Calculated properties

Crystal, Symmetry, Case, Functional, Remark, Result
SiC, #186, "γ-line for a rigid shift of 1/3[1-100] on the (0001) plane, 6H, glide set, p-type, free-hole concentration 10×10²⁰ cm⁻³", PBEsol on r2SCAN geometries, not checked against measurements, "unstable stacking fault energy γ_usf with relaxation only normal to the slip plane 2470 mJ/m²; generalized stacking fault energy (GSFE) at the end of the slip path, relaxed only normal to the fault plane 2.3 mJ/m²"
InAs, #216, "γ-line for a rigid shift of 1/2[1-10] on the (111) plane, shuffle plane, n-type with a carrier density of 10×10²⁰ cm⁻³", LDA on r2SCAN geometries, not checked against measurements, unstable stacking fault energy γ_usf with relaxation only normal to the slip plane 604 mJ/m²